DFT results

LiZn<sub>2</sub>AlSe<sub>4</sub> (#82), on the lattice of LiCd2AlSe4 by sX-LDA => calculated bandgap energy 2.42 eV
V<sub>4</sub>Co<sub>5</sub>Bi<sub>5</sub> (#82) by HSE06 => calculated bandgap energy 1.17 eV
NaCaSbCl<sub>6</sub> (#149) by PBEsol => calculated bandgap energy 3.29 eV
InGaMgO4 (R3m), +0.8% biaxial strain in the (0001) plane by PBEsol0 => calculated bandgap energy 4.26 eV